First-principles data

ωB97X-D3(BJ) predicts that the reactant complex of the gas-phase oxidative addition Rh(Me-amd)(CO)2 + HI → RhH(Me-amd)I(CO)2 (singlet; Me-amd: N,N'-dimethylacetamidinate) has a distance between the I and H atoms whose bond is broken in the reaction of 1.69 Å, a Mayer bond order (MBO) of the I–H bond cleaved during the reaction of 0.78, a separation of the rhodium and iodine atoms between which the reaction forms a bond of 3.59 Å, a Rh-I Mayer bond order (bond formed by the reaction) of 0.17, a separation of the rhodium and hydrogen atoms between which the reaction forms a bond of 1.92 Å and a Rh-H Mayer bond order (bond formed by the reaction) of 0.17.
ωB97X-D3(BJ) gives the gas-phase reaction of MoI4 with HI giving the oxidative-addition product MoHI5 a r_I–H (broken bond, product geometry) of 2.32 Å, a MBO of the broken I–H bond in the product of 0.05, a length of the newly formed Mo–I bond in the product of 2.66 Å, a Mayer bond order of the product's new molybdenum–iodine bond of 1.15, a length of the newly formed Mo–H bond in the product of 1.63 Å and a Mayer bond order of the product's new molybdenum–hydrogen bond of 0.75.